| Compound | Symmetry | Case | Functional | Remark | Result |
|---|---|---|---|---|---|
| O diffusion along the Σ5 (310)[001] symmetric tilt grain boundary in fcc Ir | - | - | r²SCAN | this method missed its lab check | energy of substitutional O above the most favourable O configuration there 0.43 eV; energy difference between interstitial O and the most stable state of O there 0.00 eV |
| bare (111)-oriented silver surface | - | ordered monolayer of the amine C10H6F17N (R-NH2 → RNH2*, R = 1H,1H,2H,2H-perfluorodecyl), areal density 2.32 nm⁻², 1-molecule supercell | optB88-vdW on rev-vdW-DF2 geometries | not checked against measurements; noisy by about 0.05 eV | work function of the unfunctionalized surface 4.78 eV |
| germanium at the coincidence-lattice interface of molybdenum (110) with the tantalum-terminated (0001) face of WC-type TaN | - | on the most loosely packed Mo site, 1.05 nm²/solute, 15:14 matched surface cells, rotated 0.4°, TaN strained by 1.4%/-0.7% | r²SCAN | not checked against measurements; an idealized interface, with no sites tried inside the TaN | segregation energy relative to a substitutional site in bulk Mo (negative = favorable segregation) -0.22 eV |
| amorphous In-Ga-Zn-O (In:Ga:Zn = 3:2:1) | - | In atom (bonded to 5 O; to 6 O without the defect; 3.88 Å from the defect) at an O vacancy (charge +2; the missing O was bonded to 1 In, 1 Ga and 1 Zn; nearest metals Ga at 2.1 Å, Zn at 2.1 Å, In at 2.2 Å, Ga at 3.1 Å and Ga at 3.3 Å) | LAK on r2SCAN geometries | such values missed their lab check, which had only other elements; a learned potential made the glass | ¹¹⁵In quadrupolar coupling constant C_Q -116 MHz |
| gaseous SeMe(NEt2) | - | name: (diethylamido)(methyl)selenium | binary-encounter-Bethe (BEB) theory on Hartree-Fock orbitals with an ωB97M-V threshold | this method missed its lab check | σ_max (total electron-impact ionization) 20.0 Å² |
| W | Pm-3n | interstitial P, most stable site, P next to 5 W, P taken from PH3 with release of H2 | PBEsol on rescaled r2SCAN geometries | not checked against measurements | E_sol (no ZPE) 3.62 eV; heat of solution with the ZPE correction calculated in r2SCAN 3.47 eV |
| gaseous CuOI | - | - | ωB97X-D3(BJ) | - | μ 1.55 D |
| amorphous ternary oxide containing gallium and zinc in a mole ratio of 2 to 1 | - | O atom (bonded to 2 Ga and 1 Zn; 3.26 Å from the defect) at interstitial H (charge +1; as a hydroxyl; nearest metals Zn at 2.4 Å, Ga at 2.4 Å, Ga at 2.5 Å, Zn at 2.6 Å and Ga at 2.7 Å) | HSE06 on r2SCAN geometries | such values missed their lab check; a learned potential made the glass | ¹⁷O quadrupolar coupling constant C_Q 6.08 MHz |
| reaction Ni(CH3NC(CH3)NCH2)(Me-amd)* → Ni(Me-amd)* + CH3NC(CH3)NCH2* on Ni(111) | - | Me-amd: N,N'-dimethylacetamidinate | rev-vdW-DF2 | this method missed its lab check; the barrier may be too low, as DFT didn't follow the whole path; DFT didn't follow the whole path | E_a from the adsorbed reactant 0.99 eV |
| near-interface V_Ga, fully strained (pseudomorphic) Al₀.₅Ga₀.₅N on GaN(0001) | - | 6.2 Å into the GaN from interface 1 (Ga-face (0001) GaN against Al₀.₅Ga₀.₅N), site bonded to 4 N | r²SCAN | one site in one model; the same calculation in HSE06 missed its lab check | spacing of the (q/q−1) and (q+1/q) charge transition levels, U_eff = ε(q/q−1) − ε(q+1/q), at q = -1 0.41 eV; spacing of the (q/q−1) and (q+1/q) charge transition levels, U_eff = ε(q/q−1) − ε(q+1/q), at q = -2 0.42 eV |
| Pmc21 MgZnO₂ doped with 2.6×10^21 cm^-3 Mo on Mg sites (12.5% substitution) | - | ordered alloy, periodic array of neutral dopants, at the undoped r2SCAN lattice, site symmetry 1, no spin-orbit coupling | TASK on r2SCAN geometries | not checked against measurements; the host is distorted throughout the cell; another form is close in energy, and other methods may prefer it | computed minority-spin in-gap impurity band centroid above the valence band edge 2.60 eV; computed minority-spin in-gap impurity band minimum (energy above the VBM) 2.28 eV; computed highest energy of the dopant-induced gap band in the minority spin channel with respect to the VBM 2.74 eV; filling fraction of the minority-spin dopant-induced band in the bandgap 100 %; percentage molybdenum character of the dopant-induced in-gap band in the minority spin channel 26 %; in-gap IB weight on the NN atoms of Mo (minority spin, ↓) 16 % |
| yttrium aluminum garnet (YAG) | - | iron-for-yttrium substitution (Fe_Y) | DD-RSH-CAM | a further charge may be stable; this method missed its lab check | lowest charge state that is stable -1 e |
| wurtzite zinc oxide | No. 186 | platinum-for-zinc substitution (Pt_Zn), spin-1/2 center with charge -1, near-Cs symmetry | r2SCAN on HSE06 geometries | - | total net spin on oxygen atoms 0.34 electrons; total net spin on platinum atoms 0.57 electrons; total net spin on zinc atoms 0.09 electrons |
| amorphous In-Ga-Zn oxide (In:Ga:Zn = 2:1:3) | - | O atom (bonded to 1 In and 3 Zn; to 4 Zn without the defect; 2.71 Å from the defect) at an O vacancy holding one H (charge +1; as H on metal; the missing O was bonded to 1 Ga and 2 Zn; nearest metals Ga at 1.8 Å, Zn at 1.9 Å, Zn at 2.1 Å, Zn at 2.9 Å and Ga at 3.3 Å) | LAK on r2SCAN geometries | such values missed their lab check; a learned potential made the glass | ¹⁷O quadrupolar coupling constant C_Q 1.29 MHz |
| ferroelectric orthorhombic hafnia | - | defect pair of a fluorine-for-oxygen substitution and a silicon-for-hafnium substitution (F_O–Si_Hf), charge 0, spin 1/2, on the O site with 3 Hf at a mean 2.10 Å, about C1 symmetry, nucleus: Hf with 7 O at 2.02 to 2.26 Å, 3.39 Å from the atom with the most spin | DD-PBE0 on HSE06 geometries | this charge is never the stable one; the electron may be partly the host's own | Voronoi spin population of the atom 0.009 electrons |
| AbbA–CaaC–AccA–CaaC-stacked 4L GaS | - | bottom-up stacking notation, uppercase anions | rev-vdW-DF2 | not checked against measurements | interlayer distance between the facing atomic planes of layers 1 and 2 from the bottom 3.123 Å; interlayer distance between the facing atomic planes of layers 2 and 3 from the bottom 3.155 Å; interlayer distance between the facing atomic planes of layers 3 and 4 from the bottom 3.161 Å |
| monoclinic ZrO2 | P21/c | N on O's site next to Sc on Zr's site, charge +1, spin 1/2, on the O site with 3 Zr at a mean 2.09 Å, about C1 symmetry, nucleus: O with 1 N at 1.38 Å, 1 Sc at 2.27 Å and 2 Zr at 2.28 Å, 1.38 Å from the atom with the most spin | HSE06 | - | ¹⁷O hyperfine coupling (A_xx + A_yy + A_zz)/3 -12.1 MHz; anisotropic ¹⁷O hyperfine coupling constant b (A∥ = a + 2b) -21.9 MHz; ¹⁷O C_Q -11.6 MHz; asymmetry parameter η 0.55; Voronoi spin population of the atom 0.119 electrons; s contribution to the site's PAW-sphere spin magnetisation 0.002 electrons |
| cubic niobium | No. 229 | beryllium diffusion via vacancies, substituting for Nb, as a complex with a vacant Nb site | RPBE on r2SCAN geometries | not checked against measurements | migration barrier in all three dimensions 0.89 eV; highest transition-state energy among the impurity hops, referenced to the ground-state impurity–vacancy complex 0.89 eV; solute–vacancy binding energy (positive = attractive) 0.39 eV |
| Ru(chd)(CO)3 adsorbed on Ru(10-15) precovered with 5.9 NH per nm² | - | 1.69 nm² cell, chd: 1,3-cyclohexadiene | rev-vdW-DF2 | the layer rearranges into a higher form than its reference, and a lower one may exist; an adsorbed state may be short-lived; the search may have missed a lower arrangement of the layer | net atoms-in-molecules (AIM) charge of the adsorbate -1.27 e; work function shift upon adsorption 0.11 eV; largest harmonic frequency of the adsorbed species 3091 cm⁻¹ |
| gaseous (CH2SiH2)3 | - | name: 1,3,5-trisilacyclohexane | G0W0@ωB97X-D3(BJ)//ωB97X-D3(BJ) | - | E_B of occupied level 7 (numbered from the HOMO, degenerate levels grouped) 15.1 eV; E_B of occupied level 8 (numbered from the HOMO, degenerate levels grouped) 16.6 eV; E_B of occupied level 9 (numbered from the HOMO, degenerate levels grouped) 17.0 eV |
| 4H-silicon carbide | - | barium-for-carbon substitution (Ba_C), 4H, C(h) site, charge state +2, 2 unpaired electrons, free-carrier scattering neglected, defect concentration 1×10²⁰ cm⁻³, directionally averaged | PBEsol (partly with r2SCAN force constants) + T-matrix and Boltzmann transport | the same calculation in r2SCAN missed its lab check on dopants that give free carriers; leaves out scattering by the defect's spin or reorientation; from a small supercell, whose images affect the defect strongly; sensitive to a small gap between the defect's levels | LTC at 300 K with the defect modelled solely by its mass difference ΔM 141 W m-1 K-1 |
| amorphous ternary oxide containing indium and gallium in a mole ratio of 1 to 2 | - | In atom (with a share of the trapped electrons; neighbours O at 2.12, 2.15, 2.22 and 2.25 Å; nearest metal Ga at 2.64 Å; 3.7 Å from the defect) at interstitial H (charge -1; as a hydroxyl; nearest metals Ga at 2.4 Å, Ga at 2.5 Å, Ga at 2.8 Å, In at 2.9 Å and In at 3.2 Å) | HSE06 on r2SCAN geometries | such values missed their lab check, which had only other elements; a learned potential made the glass; metals trap two of the electrons, and in HSE06 such forms are almost never as stable as charge +1; includes a lasting rearrangement of the glass | ¹¹⁵In quadrupolar coupling constant C_Q -273 MHz; electric field gradient asymmetry parameter 0.15 |
| gaseous SnH3(OMe) | - | name: trihydrido(methoxo)tin | binary-encounter-Bethe (BEB) theory on G0W0 levels//ωB97X-D3(BJ) | not checked against measurements | total electron-impact ionization cross section at 12 eV 0.263 Å²; total electron-impact ionization cross section at 15 eV 1.43 Å²; total electron-impact ionization cross section at 20 eV 3.85 Å²; total electron-impact ionization cross section at 30 eV 7.14 Å²; total electron-impact ionization cross section at 50 eV 9.60 Å²; total electron-impact ionization cross section at 70 eV 10.0 Å² |
| CH₃CH(CH₃)O* → CH₃C(CH₃)O* + H* on Pt(111) | - | - | harmonic transition-state theory on RPBE//rev-vdW-DF2 | - | 200 °C forward rate constant, log10(k/s⁻¹) 13.0; 300 °C forward rate constant, log10(k/s⁻¹) 13.1; 400 °C forward rate constant, log10(k/s⁻¹) 13.1; log10 of the reverse rate coefficient in s⁻¹ per surface site at 300 °C, for unit coverages of the reacting species 3.1 |